Formula	Symmetry	Case	Theory	Result
NbOBr$_{2}$	C2/m, No. 12	gap: HSE06, wavelength: 589, thickness: 500	an independent-particle absorption spectrum (r²SCAN, shifted to HSE06's gap)	calculated height of the onset of absorption above the band gap 0.45 eV; refractive index at 589 nm 2.61; birefringence at 589 nm 0.624
CsI$_{4}$	P2$_{1}$/c, No. 14	-	hybrid DFT (HSE06)	calculated least direct gap 2.51 eV
Rh$_{2}$BiAs	Pmn2$_{1}$, No. 31	-	DFT-PBEsol	density 11.54 g/cm³; states at Fermi level 0.44 per eV per atom
Rb$_{2}$LiScF$_{6}$	Fm$\bar{3}$m, No. 225	-	DFT (r2SCAN)	net moment 0.00 μB/atom
BaGe$_{4}$Si$_{2}$	Cmcm, No. 63	-	r²SCAN+rVV10	spin polarisation of the current, negative for the minority spin 0.0 %; root-mean-square Fermi velocity 8.23 10⁵ m/s; lowest plasma frequency of any direction 1.72 eV; resistivity times mean free path 20.8 10⁻¹⁶ Ω m²; resistivity times mean free path, along the best axis 8.2 10⁻¹⁶ Ω m²; resistivity times mean free path, along the worst axis 89.0 10⁻¹⁶ Ω m²
DyGa$_{2}$	P6/mmm, No. 191	-	DFT (r2SCAN)	mean linear thermal expansion at 300 K in the full quasi-harmonic approximation by r2SCAN 13.6 10⁻⁶/K; share of the positive part of the expansion at 300 K that modes with a negative Grüneisen parameter cancel, by r2SCAN 0.0 %
ZnBe2S3	Cc	-	DFT (r2SCAN)	energy of formation -1.12 eV/atom
Tl$_{3}$HgBr$_{5}$	I4/mcm, No. 140	-	r²SCAN, of the electrons alone	birefringence 0.002; refractive index 2.298